K2MoO2S2 (space group C2/c) by LDA (remark: doubtful: it includes the strain energy of another functional's geometry) => E_f -1.8 eV atom⁻¹
RbGaSbH (space group P3m1) by WC => E_f -0.3 eV atom⁻¹